Calculated properties

## ordered In0.5Al0.5Bi (space group R3m), +1.6% biaxial strain in (0001), no Poisson relaxation
PBEsol results
remark: doubtful
D(E) averaged from about 0.2 eV below to about 0.2 eV above EF: 0.050 states/eV per atom